First-principles data

According to DFT-r2SCAN, a neutral native nickel interstitial in Hf2Ni2Si3 (space group P21/m) (vs. pure elements, 28 atoms/cell) has an E_f of 1.67 eV.

According to optB88-vdW, neutral hydrogen at an interstitial site in VSi2 (vanadium disilicide) (space group I4/mmm) (27-atom supercell, V-rich conditions) (remark: doubtful: it includes the strain energy of another functional's geometry) has an E_f of 0.51 eV.

At the DFT-r2SCAN level, a neutral missing tungsten atom in WCo2Pt (space group I-4m2) (vs. pure elements, 36 atoms/cell) shows an E_f of 1.78 eV.

At the DFT-r2SCAN level, neutral magnesium on the scandium site (site 1 of 2) in Mg3Sc6O (space group R-3m) (vs. pure elements, 40 atoms/cell) shows an E_f of 0.49 eV.

At the r2SCAN+SOC level, a neutral missing gallium atom in La5GaAl2 (space group I4/mcm) (vs. pure elements, 32 atoms/cell) (remark: doubtful: it includes the strain energy of another functional's geometry) shows an E_f of 1.95 eV.

According to DFT-HSE06, neutral calcium on the palladium site (site 2 of 2) in Ca5Pd2Ge (space group Fmmm) (vs. pure elements, 32 atoms/cell) (remark: doubtful: it includes the strain energy of another functional's geometry) has an E_f of 3.87 eV.

At the DFT-PBEsol level, a neutral Ho vacancy in HoH3O3 (space group P63/m) (28-atom cell, from the pure elements) shows an E_f of 11.53 eV.

At the PET-OMat-S (machine-learned potential) level, a neutral Cu vacancy in CuSeO4 (space group C2/c) (36-atom cell, from the pure elements) shows an E_f of 2.94 eV.

According to DFT (LDA), a neutral Zr-on-Sn antisite in a sheet of ZrSn2Se6 (36-atom cell, from the pure elements) (remark: doubtful: it includes the strain energy of another functional's geometry) has an E_f of -3.26 eV.

According to PET-OMAD-S (machine-learned potential), neutral tungsten on the tantalum site (14-fold site) in Ta2NbW4 (space group Cm) (vs. pure elements, 28 atoms/cell) has an E_f of -0.11 eV.

At the DFT-r2SCAN level, a neutral missing gold atom (next to 1 Ag, 8 Au and 3 Zr) in ZrAu6Ag (space group C2/m) (vs. pure elements, 32 atoms/cell) shows an E_f of 0.93 eV.

According to r2SCAN+SOC, a neutral missing palladium atom (10-fold site) in Pd7InBi2Te2 (space group I4/mmm) (vs. pure elements, 24 atoms/cell) (remark: doubtful: it includes the strain energy of another functional's geometry) has an E_f of 1.03 eV.

At the OFR2 level, a neutral missing vanadium atom in V4PS8 (space group F-43m) (vs. pure elements, 26 atoms/cell) (remark: doubtful: it includes the strain energy of another functional's geometry) shows an E_f of 2.54 eV.

According to r2SCAN+rVV10, neutral hydrogen at an interstitial site in CaScPt2Al (space group I-4m2) (vs. pure elements, 25 atoms/cell) (remark: doubtful: it includes the strain energy of another functional's geometry) has an E_f of -0.08 eV.

At the MACE-MPA-0 (machine-learned potential) level, a neutral Nb-on-Ti antisite in Ti2Ta5Nb (space group I4/mmm) (32-atom cell, from the pure elements) shows an E_f of -0.25 eV.

According to DFT-r2SCAN, neutral ruthenium on the copper site (site 1 of 3) in RuCu3Al8 (space group C222) (vs. pure elements, 36 atoms/cell) has an E_f of -0.03 eV.

According to DFT-PBEsol, a neutral native fluorine interstitial in LiSrCrF6 (space group P312) (vs. pure elements, 27 atoms/cell) has an E_f of -0.98 eV.

According to rev-vdW-DF2, a neutral Ge-on-Si antisite (next to 3 Ge, 3 Mo, 2 Si and 2 W) in WMoGe2Si2 (space group Amm2) (36-atom cell, from the pure elements) (remark: doubtful: it includes the strain energy of another functional's geometry) has an E_f of 0.67 eV.

According to r2SCAN+SOC, a neutral native copper interstitial in Au8CuGe2 (space group C2/m) (vs. pure elements, 33 atoms/cell) (remark: doubtful: it includes the strain energy of another functional's geometry) has an E_f of 0.42 eV.

At the PET-OMat-S (machine-learned potential) level, a neutral missing gold atom in Pd5AuIn4 (space group P4/mmm) (vs. pure elements, 40 atoms/cell) shows an E_f of 0.93 eV.

At the MACE-MPA-0 (machine-learned potential) level, neutral hydrogen at an interstitial site in Au2CuSnTe4 (space group I-42m) (vs. pure elements, 32 atoms/cell) shows an E_f of 0.64 eV.

According to PBEsol+D3(BJ), a neutral missing lithium atom in LiLuTe2 (space group P-3m1) (vs. pure elements, 36 atoms/cell) (remark: doubtful: it includes the strain energy of another functional's geometry) has an E_f of 2.39 eV.

According to SevenNet-0 (machine-learned potential), a neutral Al-on-Mn antisite (next to 6 Mn) in Hf3Mn8Al (space group P3m1) (36-atom cell, from the pure elements) has an E_f of -0.29 eV.

According to MACE-MPA-0+D3(BJ) (machine-learned potential), a neutral O interstitial in MgZnSe2 (space group Cm) (24-atom cell, from the pure elements) has an E_f of -1.29 eV.

According to r2SCAN+rVV10, a neutral missing gallium atom (site 1 of 3) in Co6Ga5Ge (space group Cmmm) (vs. pure elements, 36 atoms/cell) (remark: doubtful: it includes the strain energy of another functional's geometry) has an E_f of 2.00 eV.

According to PET-OMat-S (machine-learned potential), a neutral missing tellurium atom (site 1 of 2) in La8Ge3AsTe4 (space group R-3m) (vs. pure elements, 32 atoms/cell) has an E_f of 3.87 eV.

At the PET-OMat-S (machine-learned potential) level, neutral cadmium on the tellurium site (next to 2 Cd and 4 Mg) in ordered Mg0.5Cd0.5Te (space group C2/m) (vs. pure elements, 48 atoms/cell) shows an E_f of 1.25 eV.

At the PET-OMat-S (machine-learned potential) level, a neutral Ga-on-Te antisite in ZnInGaSe3Te (space group P1) (35-atom cell, from the pure elements) shows an E_f of 1.78 eV.

According to DFT-HSE06, neutral selenium on the sulfur site (site 3 of 4) in ordered ZnS0.5Se0.5 (space group Pm) (vs. pure elements, 32 atoms/cell) has an E_f of 0.22 eV.

According to PET-OMat-S (machine-learned potential), a neutral missing aluminum atom (4-fold site) in In4Al2N5As (space group Cm) (vs. pure elements, 36 atoms/cell) has an E_f of 6.13 eV.

According to DFT-PBEsol, neutral cobalt on the hafnium site in HfCo2Ga (space group Fm-3m) (vs. pure elements, 32 atoms/cell) has an E_f of 2.31 eV.

According to DFT-PBEsol, a neutral missing oxygen atom in Sc3InO2 (space group Pmmn) (vs. pure elements, 24 atoms/cell) has an E_f of 6.13 eV.